Calculations on TeS (space group P1, No. 1) with optPBE-vdW yield a volume of 29.9 Å³ per atom.

Calculations on NbRu3 (space group I4/mmm, No. 139) with PET-OMat-S (machine-learned potential) yield a formation energy of -0.06 eV per atom.

With PBEsol+SOC, we obtain for BaYB2O6 (space group R-3, No. 148) (at the lattice parameters of BaScB2O6) a density of states within about 0.2 eV of the Fermi level of 0.786 states/eV per atom.

Calculations on LaPdMnGe2 (space group I-4m2, No. 119) (external pressure of 20 GPa) with MACE-MPA-0 (machine-learned potential) (remark: without LO-TO splitting) yield a highest zone-center phonon of 274 cm⁻¹.

With r2SCAN meta-GGA, we obtain for ordered In1.5Ga0.5O3 (space group R3, No. 146) a formation energy of -1.87 eV per atom.

Calculations on Ge3Sn2Se4Te (space group R3m, No. 160) with PET-OMAD-S (machine-learned potential) yield a bulk modulus of 41 GPa.

With rVV10, we obtain for 3R-tungsten(IV) sulfide (space group R3m, No. 160) (uniaxially strained by -2.4% along [1-100]) a lowest optical phonon at the zone centre (negative if imaginary) of 280.5 cm⁻¹.

With DFT (PBEsol), we obtain for Pb2Sn2S3Se (space group Cm, No. 8) a lowest optical phonon at the zone centre (negative if imaginary) of 38.21 cm⁻¹.

With WC, we obtain for CsRbH2Po2 (space group Amm2, No. 38) a density of states within about 0.4 eV of the Fermi level of 0.477 states/eV per atom.

Calculations on Al2BP3 (space group Imm2, No. 44) with HSE06 hybrid DFT yield a theoretical band gap of 1.57 eV.

With PET-OMAD-S (machine-learned potential), we obtain for Ti2Sn (space group P63/mmc, No. 194) a bulk modulus of 114 GPa.

With DFT (PBEsol), we obtain for MgCd2S2Te (space group P3m1, No. 156) (under biaxial strain of +4.5% in the (0001) plane) an energy relative to the unstrained cell of 27.22 meV/atom and a mean in-plane stress, positive in tension of 3.554 GPa.

With r2SCAN meta-GGA, we obtain for MnCo2In3 (space group Cmmm) a density of states within about 0.2 eV of the Fermi level of 0.521 states/eV per atom, a spin polarisation near the Fermi level of -28.08 % and a largest spin moment on one atom of 3.592 μB.

Calculations on γ-elemental nitrogen (external pressure of 1 GPa) with r²SCAN+D3(BJ) (remark: doubtful: two programs disagree under rVV10) yield a volume of 17.5 Å³ per atom.

With RS-DDH, we obtain for ordered Mg0.5Cd0.5Te (space group Pm, No. 6) a theoretical band gap of 2.27 eV.

With DFT (PBEsol), we obtain for Ag2ZnSnS4 (space group Pc) (+1.5% biaxial strain in the (001) plane) (remark: without LO-TO splitting) a highest zone-center phonon of 337 cm⁻¹.

With Stillinger-Weber (force field), we obtain for HgZn7S4Se4 (space group P3m1) a lowest optical phonon at the zone centre (negative if imaginary) of 27.65 cm⁻¹.

Calculations on TlNbOBr4 (space group C2) with rVV10 yield a lowest optical phonon at the zone centre (negative if imaginary) of 28.23 cm⁻¹.

With HSE06 hybrid DFT, we obtain for SnSTe (space group C2/m, No. 12) (under biaxial strain of -1.6% in the (100) plane) a density of states within about 0.2 eV of the Fermi level of 0.139 states/eV per atom.

With HSE06 hybrid DFT, we obtain for TiZn2Ga (space group P4/mmm, No. 123) a formation energy of -0.35 eV per atom.

With MACE-MPA-0 (machine-learned potential), we obtain for ordered InAs0.4Sb0.6 (space group R3m, No. 160) a shear modulus (Hill average) of 17.77 GPa, a Young's modulus (Hill average) of 46.97 GPa, an elastic constant C11 of 74.81 GPa, an elastic constant C12 of 33.02 GPa, an elastic constant C13 of 26.36 GPa and an elastic constant C33 of 74.49 GPa.

Calculations on ZrPbS3Se (space group Cmc21) with r²SCAN+D3(BJ) yield a hole mass (harmonic mean over directions) of 0.536 m_e and a highest zone-centre vibration of the computed cell of 530.1 cm⁻¹.

Calculations on SrMgZn2Ga2 (space group P-3m1, No. 164) with PET-OMAD-S (machine-learned potential) (remark: without LO-TO splitting) yield a highest zone-center phonon of 203 cm⁻¹.

With rMGGAC, we obtain for KNaS2O5 (space group P21/m, No. 11) a theoretical band gap of 4.22 eV.

Calculations on Sc3SbSe2Te4 (space group R3m, No. 160) with r²SCAN+D3(BJ) (remark: without LO-TO splitting) yield a highest zone-center phonon of 262 cm⁻¹.

Calculations on BaCd3Se4 (space group P63/mmc, No. 194) with r²SCAN+D4 (remark: doubtful: it includes the strain energy of another functional's geometry) yield a formation energy of -1.02 eV per atom.

Calculations on ordered Sn0.1Ge0.2Si0.7 (space group R3m, No. 160) with AM05 (remark: doubtful: it includes the strain energy of another functional's geometry) yield a formation energy of 0.07 eV per atom.

Calculations on Nb3VGa2C2 (space group P3m1, No. 156) with HSE06 hybrid DFT yield a density of states within about 0.2 eV of the Fermi level of 0.382 states/eV per atom.

Calculations on ordered Mg0.5Zn0.5Pt3 (space group Fm-3m, No. 225) with DFT (PBEsol) yield a longitudinal speed of sound in a polycrystal of 4.430 km/s, a transverse speed of sound in a polycrystal of 2.244 km/s and an elastic Debye temperature of 305.4 K.

Calculations on ordered Sn0.375Si0.125Ge0.5 (space group Pmm2, No. 25) with DFT-LDA yield a density of states within about 0.2 eV of the Fermi level of 0.094 states/eV per atom.

With DFT (PBEsol), we obtain for ordered Ga0.25Al0.75N (space group Amm2, No. 38) (uniaxially strained by -1% along [100]) an energy relative to the unstrained cell of 1.055 meV/atom and a uniaxial stress, positive in tension of -3.114 GPa.

Calculations on BeZn2Te3 (space group Cc) with DFT (PBEsol) yield a static dielectric constant of 10.6.